Computed values

According to DFT (r2SCAN), amorphous 37.9In₂O₃–34.5Ga₂O₃–27.6ZnO (mol%) (remark: a learned potential made the glass) has a zero-frequency dielectric constant of 14.2.
According to DFT (r2SCAN), amorphous Ge28Se39Te33 (remark: a learned potential made the glass) has a zero-frequency dielectric constant of 14.1.
According to r2SCAN with HSE06's shift, amorphous 76.6TiO₂–14.3Nb₂O₅–9.1SiO₂ (mol%) (remark: a learned potential made the glass) has a computed Tauc gap energy E_T of 4.04 eV and a n(633 nm) of 2.257.
At the r2SCAN with HSE06's shift level, amorphous Ge62Ti22Hf10Te6 oxide (remark: a learned potential made the glass) shows a computed Tauc gap energy E_T of 4.61 eV and a n(633 nm) of 1.827.
According to r2SCAN with HSE06's shift, amorphous Ge8P7Se54S31 (remark: a learned potential made the glass; this method failed a lab check: Tauc gap, between like materials) has a computed Tauc gap energy E_T of 1.76 eV.
At the DFT (r2SCAN) level, amorphous Hf56Ta30Si14 oxide (remark: a learned potential made the glass) shows a zero-frequency dielectric constant of 15.9.
According to r2SCAN+rVV10, amorphous 71In₂O₃-29Ga₂O₃ (mol%) (remark: a learned potential made the glass) has a density ρ of 6.399 g/cm3, a tensile modulus of 111 GPa, an average cation CN of 5.28, an average distance between bonded atoms of 2.093 Å and an energy of formation of -1.85 eV/atom.
According to r2SCAN with HSE06's shift, amorphous Si68B16Zr16 oxide (remark: a learned potential made the glass) has a computed Tauc gap energy E_T of 5.83 eV and a n(633 nm) of 1.557.
According to hybrid DFT (HSE06), amorphous 48.9MgO–44.7SiO₂–6.4La₂O₃ (mol%) (remark: a learned potential made the glass) has a computed energy gap including band tails of 5.53 eV.
According to r2SCAN with HSE06's shift, a-As₃₀Sn₆Se₄₈Te₁₆ (remark: a learned potential made the glass) has a n(1550 nm) of 3.173.
At the DFT (r2SCAN) level, amorphous HfMgSrOxNy (Hf:Mg:Sr = 65:27:8, O:N = 94:6) (remark: a learned potential made the glass) shows a zero-frequency dielectric constant of 16.9.
At the a learned potential level, amorphous Si oxynitride with 10% N shows a density ρ of 2.323 g/cm3, a number of atoms per unit volume of 69.85 atoms/nm³ and an average cation coordination of 3.998.
According to r2SCAN+D3, amorphous Ge26Si17Se34.8Te22.2 (remark: a learned potential made the glass) has a ΔE_f of -0.132 eV/atom.
At the r2SCAN+rVV10 level, amorphous La91Zr9 oxide (remark: a learned potential made the glass) shows a density ρ of 6.139 g/cm3, a tensile modulus of 80.2 GPa, an average cation CN of 6.30, an average distance between bonded atoms of 2.423 Å and an energy of formation of -3.66 eV/atom.
According to DFT (r2SCAN), amorphous 46.1TiO₂–21.2La₂O₃–32.7HfO₂ (mol%) (remark: a learned potential made the glass) has a zero-frequency dielectric constant of 24.2.
At the r2SCAN+rVV10 level, a-Ge₃₃Sb₂₅Te₂₇S₁₅ (remark: a learned potential made the glass) shows a density ρ of 5.281 g/cm3, a tensile modulus of 30.5 GPa, an average coordination number Z of 2.96, an average distance between bonded atoms of 2.657 Å and an energy of formation of 0.0109 eV/atom.
At the DFT (r2SCAN) level, amorphous 74.2SiO₂–14.5B₂O₃–11.3La₂O₃ (mol%) (remark: a learned potential made the glass) shows a zero-frequency dielectric constant of 6.55.
According to r2SCAN+rVV10, amorphous 44.9Ta₂O₅–39.1ZrO₂–8.7SiO₂–7.2BaO (mol%) (remark: a learned potential made the glass) has a density ρ of 6.658 g/cm3, a tensile modulus of 89.5 GPa, an average cation CN of 5.81, an average distance between bonded atoms of 2.050 Å and an energy of formation of -3.19 eV/atom.
At the r2SCAN+rVV10 level, amorphous 47.1TiO₂–32.5ZnO–15.7BaO–4.7Ta₂O₅ (mol%) (remark: a learned potential made the glass) shows a density ρ of 5.184 g/cm3, a tensile modulus of 90.4 GPa, an average cation CN of 5.63, an average distance between bonded atoms of 2.153 Å and an energy of formation of -2.90 eV/atom.
According to DFT (r2SCAN), Fe₆₄B₂₆Nb₁₀ amorphous alloy (remark: a learned potential made the glass) has a density ρ of 7.372 g/cm3, an average coordination number Z of 11.9, an average distance between bonded atoms of 2.480 Å and an energy of formation of -0.0151 eV/atom.
At the DFT (r2SCAN) level, amorphous 66.7TiO₂–11.1Nb₂O₅–22.2ZrO₂ (mol%) (remark: a learned potential made the glass) shows a zero-frequency dielectric constant of 30.1.
At the r2SCAN with HSE06's shift level, a-As₅₀Ge₁₆Se₃₄ (remark: a learned potential made the glass; this method failed a lab check: Tauc gap, between like materials) shows a computed Tauc gap energy E_T of 1.17 eV.
According to hybrid DFT (HSE06), amorphous As24Ge11.5Se64.5 (remark: a learned potential made the glass) has a computed band gap E_g excluding band-tail states of 2.23 eV.
At the r2SCAN with HSE06's shift level, amorphous 28.2In₂O₃–29.5SnO₂–25.6WO₃–16.7MgO (mol%) (remark: a learned potential made the glass) shows a computed Tauc gap energy E_T of 3.49 eV and a n(633 nm) of 2.043.
At the r2SCAN+rVV10 level, amorphous Si66Al17Y17 oxynitride with 45% N (remark: a learned potential made the glass) shows a density ρ of 3.355 g/cm3, a tensile modulus of 146 GPa, an average cation CN of 4.46, an average distance between bonded atoms of 1.878 Å and an energy of formation of -2.25 eV/atom.
According to DFT (r2SCAN), amorphous 43Al₂O₃–22.3P₂O₅–34.7SiO₂ (mol%) (remark: a learned potential made the glass) has a zero-frequency dielectric constant of 5.21.
At the r2SCAN+rVV10 level, a-As₄₂Ge₂₁Se₃₇ (remark: a learned potential made the glass) shows a density ρ of 4.614 g/cm3, a tensile modulus of 26.0 GPa, an average coordination number Z of 2.85, an average distance between bonded atoms of 2.445 Å and an energy of formation of -0.0442 eV/atom.
According to r2SCAN with HSE06's shift, amorphous Zr59Ta34Ti7 oxide (remark: a learned potential made the glass) has a computed Tauc gap energy E_T of 4.48 eV and a n(633 nm) of 2.192.
According to r2SCAN+rVV10, a-Si₇₀N₂₂C₈ (density 2.207 g/cm³) (remark: a learned potential made the glass) has a tensile modulus of 119 GPa, an average distance between bonded atoms of 2.100 Å, an energy of formation of -0.110 eV/atom and a pressure (p) of -5.5 GPa.
At the DFT (r2SCAN) level, amorphous Fe40Co39B21 (remark: a learned potential made the glass) shows a density ρ of 7.790 g/cm3, an average coordination number Z of 12.2, an average distance between bonded atoms of 2.436 Å and an energy of formation of 0.00922 eV/atom.
According to r2SCAN+rVV10, amorphous 79SnO₂–21ZnO (mol%) (remark: a learned potential made the glass) has a density ρ of 6.353 g/cm3, a tensile modulus of 121 GPa, an average cation CN of 5.56, an average distance between bonded atoms of 2.054 Å and an energy of formation of -1.71 eV/atom.
At the DFT (r2SCAN) level, a-Ge₂₉Sb₁₁S₆₀ (remark: a learned potential made the glass) shows a zero-frequency dielectric constant of 11.3.